First-principles data

Compound & Method & Lattice constant a [Å] & Density [g/cm³] & Mean distance to the nearest neighbour [Å] \\
\hline
full-Heusler MnCo$_2$Sb & GGA-PBEsol & 5.931 & 9.379 & 2.568 \\